Calculated properties

formula  space group  system  functional  remark  result
MgO (magnesia)  -  substitutional Ge impurity at the Mg site, uncharged defects at 1E20/cm3, 300 K, relaxation-time approx.  r²SCAN + T-matrix and Boltzmann transport  this method missed its lab check  phonon frequency (below which 50% of the heat is carried) 6.3 THz; phonon mean free path (below which 50% of the heat is carried) 28 nm
amorphous SiO2 with 4.1 OH per nm²  -  band of the torsion of OH bonded to Si (one mode per cell) at the reacting site after the step O-H* + O-Hf(C5H5)(NMe2)2* → (O)2Hf(C5H5)(NMe2)* + HNMe2 (earlier: HfCp(NMe2)3 binds at O-H and loses NMe2 as HNMe2), 1.5 nm² cell  r²SCAN+rVV10  not checked against measurements; one small patch, and a learned potential made the glass; the product may have lower forms  infrared intensity (per cell, field normal to the surface) 14 km/mol
C on Si's site near the interface of nitrided SiO2 on 4H-SiC(11-20)  -  0.9 Å into the 4H-SiC from interface 2, at a site bonded to 1 C + 2 N + 1 O  HISS  one site in one model; one charge is only metastable; the same calculation in HSE06 missed its lab check  transition level above valence band of 4H-SiC (0/-1) 3.90 eV; transition level above valence band of 4H-SiC (-1/-2) 4.35 eV
Ta at the Σ9 (221)[1-10] symmetric tilt grain boundary in fcc Cu  -  substituting for Cu, 1.3 solute atoms per nm²  LAK + Landauer transport  the same calculation in r2SCAN missed its lab check on pure metals' clean boundaries; may not be converged  specific resistance added to the clean boundary's 0.217 fΩ m²; specific resistance 0.472 fΩ m²; mean electron reflection probability 34.9 %; Landauer conductance per area 0.7402 ×10¹⁵ S/m²
fragmentation of adsorbed Ti(CH2)Cl3 into TiCl3 and CH2 adspecies on Si-terminated TiSi2(111), Strukturbericht C54  -  -  optB88-vdW//rev-vdW-DF2  the same calculation in rev-vdW-DF2 missed its lab check  activation barrier from the adsorbed reactant 0.24 eV
splitting of adsorbed SiH3Br into adsorbed SiH2Br and one hydrogen adatom on the silicon-terminated (10-11) plane of hexagonal MoSi2  -  -  RPBE//rev-vdW-DF2  not checked against measurements  reaction energy (each species adsorbed separately) -0.52 eV
an isolated pair of neutral O and F atoms  -  lowest electronic state found, spin-unrestricted  scalar-relativistic r²SCAN  -  net number of unpaired spins (0.8 Å apart) 1; net number of unpaired spins (0.9 Å apart) 1; net number of unpaired spins (1 Å apart) 1; net number of unpaired spins (1.1 Å apart) 1; net number of unpaired spins (1.2 Å apart) 1
free pair of neutral boron and iron atoms  -  collision: head-on, energy: CM frame, electronic state: lowest found  scalar-relativistic LDA  not checked against measurements  distance of closest approach (at 1000 eV) 0.3121 Å; distance of closest approach (at 3000 eV) 0.1916 Å
In-Ga-Zn oxide (amorphous, 2:1:1 metal atomic ratio)  -  O atom (bonded to 1 In and 2 Ga; 2.74 Å from the defect) at interstitial H (charge -1; as a hydroxyl; nearest metals In at 2.6 Å, In at 2.6 Å, Ga at 2.6 Å, In at 3.0 Å and In at 3.1 Å)  HSE06 on r²SCAN geometries  such values missed their lab check; a learned potential made the glass; it may ionize in a larger cell; metals trap two of the electrons, and in HSE06 such forms are almost never as stable as charge +1; includes a lasting rearrangement of the glass  quadrupole coupling C_Q of ¹⁷O 5.32 MHz
dissociation of gaseous RhH(CO)2 into RhH(CO) and CO  -  -  r²SCAN-D4//ωB97X-D3(BJ)  not checked against measurements  bond dissociation energy at 0 K 1.87 eV
gas-phase reaction SiCpF3 → SiF3 + Cp  -  -  ωB97M-V//PBE0-D3(BJ)  not checked against measurements  bond dissociation enthalpy at 298 K 348.5 kJ/mol; Gibbs energy of reaction at 298 K and 1 bar 292 kJ/mol; Gibbs energy of reaction at 500 K and 1 bar 253 kJ/mol; Gibbs energy of reaction at 700 K and 1 bar 215 kJ/mol
rutile-structured TiO2  -  (111) thin film, in-plane strain 50% of that for lattice matching to MoO2, film space group C2/c  DFT (PBEsol)  not checked against measurements  lowest zone-center optical phonon (24-atom cell, no LO-TO splitting) 51 cm-1; highest zone-center optical phonon (24-atom cell, no LO-TO splitting) 783 cm-1
amorphous indium zinc oxide with an atomic In:Zn ratio of 1:3  -  O atom (bonded to 1 In and 3 Zn; 4.00 Å from the defect) at an O vacancy (charge 0; the missing O was bonded to 2 In and 1 Zn; nearest metals Zn at 1.6 Å, In at 1.9 Å, In at 2.3 Å, Zn at 2.7 Å and Zn at 3.1 Å)  DFT (r2SCAN)  such values missed their lab check; a learned potential made the glass; it may ionize in a larger cell  quadrupole coupling C_Q of ¹⁷O 3.09 MHz; field-gradient asymmetry η 0.55
the gas-phase dissociation RhF(CO)3 → RhF(CO)2 + CO  -  -  PBE0-D3(BJ)//ωB97X-D3(BJ)  not checked against measurements  bond dissociation energy at 0 K 1.29 eV
monoclinic ZrO2  P21/c  interstitial H, net spin 0 μB at charge +1 and 1 μB at charge 0  HISS  one charge is never the lowest (negative U); such values missed their lab check  vertical photoionization energy (electron release from charge 0) 1.35 eV
isolated slab with 4 metal-atom layers built from bulk ferroelectric Pca21 Hf0.5Zr0.5O2 in the (001) orientation  -  bare slab with optimized in-plane lattice, c as the polar axis, Hf planes alternating with Zr planes, areas and positive/negative faces defined as cut  one-shot HSE06 on r²SCAN+rVV10 orbitals and geometries  not checked against measurements; the film left that phase as it relaxed, and what it became depends on the search; the k-mesh can miss a band edge  ionisation energy (polarization's positive face) 9.21 eV; ionisation energy (polarization's negative face) 9.21 eV; electron affinity (polarization's positive face) 3.02 eV; electron affinity (polarization's negative face) 3.02 eV; theoretical band gap (counting any surface states) 6.20 eV
glassy InGaZnO4  -  O atom (bonded to 1 In, 1 Ga and 1 Zn; 2.88 Å from the defect) at an O vacancy holding one H (charge +1; as H on metal; the missing O was bonded to 2 In, 1 Ga and 1 Zn; nearest metals Ga at 2.0 Å, In at 2.3 Å, Zn at 2.3 Å, In at 2.4 Å and Zn at 3.3 Å)  LAK on r²SCAN geometries  such values missed their lab check; a learned potential made the glass  quadrupole coupling C_Q of ¹⁷O 3.79 MHz
ZnSe  F-43m  90° Shockley partial, Burgers vector 1/6⟨112⟩, line along ⟨110⟩, glide plane (111), core structure: glide set, unreconstructed, dipole array with cores 19 Å apart  HSE06 on r²SCAN geometries  this method missed its lab check  highest filled level above the bulk valence band (over both cores, with a bulk gap of 2.42 eV) 1.48 eV; lowest empty level above the bulk valence band (over both cores, with a bulk gap of 2.42 eV) 2.10 eV
arsenic dangling bond with two Ga back-bond neighbors near the interface between Al2O3 and As-terminated GaAs(001)  -  0.7 Å into the GaAs from interface 1, the upper As-terminated (001) face of GaAs against Al2O3, total charge 0, reaction: As• + H2 → As-H + H  HISS  one path at one site in one model; a route with other bond changes is lower; the released atom ends up bonded, not free; not checked against measurements  energy of the transition state relative to the neutral dangling bond alone and H2 in the gas 0.75 eV
freestanding AlN thin film with (0001) orientation and 10 cation layers derived from the wurtzite structure (P63mc)  -  (2×2) cell, OH⁻(ads) on the (+) face, H⁺(ads) on the (−) face, 3 of each per 33 Å²  one-shot HSE06 on r²SCAN+rVV10 orbitals and geometries  not checked against measurements; sensitive to the arrangement of H; the k-mesh can miss a band edge  electron affinity (from the bulk band edge, polarization's positive face) 1.40 eV; electron affinity (from the bulk band edge, polarization's negative face) -1.34 eV
sapphire (aluminum oxide)  -  interstitial C, total magnetic moment 0 μB for q = +4 and 1 μB for q = +3, metastable configuration at q = +3  DD-r²SCAN  the same atoms are lower as another defect; an unsure charge correction; such values missed their lab check  vertical photoionization energy (electron release from charge +3) 5.30 eV; vertical emission energy if radiative (hole capture at charge +3) 4.85 eV
bare Mo(110)  -  reaction C5H14NSi* + H2 → SiMe3(NMe2) + H* at a full inhibitor layer of (dimethylamino)trimethylsilane (bound by SiMe3(NMe2) → SiC5H14N* + ½ H2; 2.0 per nm²), 1.54 nm² cell  optB88-vdW//r²SCAN+rVV10  r2SCAN+rVV10 missed its lab check on layers' densities and losses  activation barrier (from the adsorbed state) 0.17 eV; transition-state energy (relative to the separated reactants) 0.12 eV; largest barrier from a minimum on the path itself 1.12 eV; reaction energy (from the separated reactants to the adsorbed products) -0.51 eV; reaction energy (from the separated reactants to the separated products) 0.58 eV; desorption energy of the gaseous product 1.10 eV
amorphous Al2O3 capped with amorphous ZrO2  -  Zr atom (bonded to 5 O at 1.97 to 2.26 Å and 1 H at 1.97 Å; bonded to the added H; 0.9 Å into the amorphous ZrO2 from the interface) at interstitial H (charge -1; 0.1 Å into the amorphous Al2O3 from the interface) in a stack  PBEsol ΔSCF on HSE06 geometries  atoms' shifts narrowly missed their lab check; one small model of the interface  core-level Zr 3d binding-energy shift (relative to the same atom without the defect) -0.40 eV; initial-state part of the Zr 3d shift (relative to the same atom without the defect) -0.36 eV; final-state (screening) part of the Zr 3d shift (relative to the same atom without the defect) -0.04 eV
gas-phase reaction GeMe3(NHiPr) → GeHMe3 + HN=CMe2  -  -  transition-state theory on ωB97M-V//PBE0-D3(BJ)  not checked against measurements  log10 of the high-pressure rate constant in s⁻¹ (200 °C) -19.9; log10 of the high-pressure rate constant in s⁻¹ (300 °C) -14.2; log10 of the high-pressure rate constant in s⁻¹ (400 °C) -10.1
3C-SiC  F-43m  Li on C's site, charge +3, Li relaxed off the site, like an interstitial beside a vacancy, no free-carrier scattering, 1e20 defects/cm³  r²SCAN + T-matrix and Boltzmann transport  this method missed its lab check on dopants that give free carriers; the defect's scattering is probably a little low; may not be converged in the phonon mesh  lattice thermal conductivity at 300 K (with only the defect's force-constant change) 216 W/(m K)
ligand exchange reaction [Fe(NH3)4(H2O)2]²⁺ + NH3 → [Fe(NH3)5(H2O)]²⁺ + H2O in water  -  -  ωB97M-V/C-PCM//B3LYP-D4 with no outer waters  the same calculation in ωB97M-V/SMD missed its lab check; a species may have a lower form  log10 of the binding constant at 25 °C 1.5
[Hg(H2O)6]²⁺ + C3H3N2⁻ = [Hg(C3H4N2)(OH)(H2O)]⁺ + 4 H2O (aqueous)  -  ligand, in any protonation state: pyrazole  DLPNO-CCSD(T)/CBS//B3LYP-D4 plus ωB97M-V/SMD solvation with no outer waters  the same calculation in ωB97M-V/SMD missed its lab check; the method's mean absolute error on like measurements is 9.5 log units  log10 of the binding constant at 25 °C 33.3
N-substituted t-phase Hf0.5Zr0.5O2 (space group P42/nmc), 3.12% of anion sites N, 1.56% of O sites vacant for charge compensation  -  relaxed lattice parameters and positions (zero stress), one Hf16Zr16O61N2 SQS, no configurational averaging  DFT (r2SCAN)  not checked against measurements  shortest edge of the pseudocubic cell 5.082 Å; middle edge of the pseudocubic cell 5.089 Å; longest edge of the pseudocubic cell 5.192 Å
Al(iPr-amd)(CH3) adsorbed on Al-terminated θ-CuAl2(001)  -  iPr-amd: N,N'-diisopropylacetamidinate  r²SCAN+rVV10//rev-vdW-DF2  the same calculation in rev-vdW-DF2 missed its lab check  formation energy (against Al(s), CH4(g), NH3(g) and H2(g)) 5.89 eV
diffusion of subsurface S toward the Ir(111) surface  -  absorbed S (up to 2.15 Å deep) to adsorbed, each in its lowest-energy site, 1.7 atoms/nm²  RPBE + harmonic transition-state theory on rescaled rev-vdW-DF2 geometries and vibrations  not checked against measurements; metastable, as a structure with a displaced host atom lies lower  log10 of the rate constant in s⁻¹ (200 °C) 12.9; log10 of the rate constant in s⁻¹ (300 °C) 12.9; log10 of the rate constant in s⁻¹ (400 °C) 12.9
the reaction CHCHCHCHCH* → CHCHCHCHC* + H* on Rh(111)  -  -  r²SCAN+rVV10//rev-vdW-DF2  not checked against measurements; the slab's lower magnetic state isn't used  reaction energy (each species adsorbed separately) -0.31 eV
Co (cobalt)  P6_3/mmc  Co-site Si at an ⟨a⟩ edge dislocation of the prismatic slip system, Burgers vector b = 1/3⟨11-20⟩, dislocation line ∥ [0001], glide plane (1-100), defect spacing along the line 8.2 Å  RPBE  -  distance from Si to its nearest atom (in the bulk) 2.51 Å; Löwdin charge of Si (in the bulk) -0.68 e; Hirshfeld moment of Si (in the bulk) 0.12 μB